Computed values

Within r2SCAN, Ni3Be2Si2 in R-3m is found to have a K<sub>0</sub> of 184 GPa.
TiFeRuSi in P4/nmm was studied in r2SCAN, where its K<sub>0</sub> equals 256 GPa.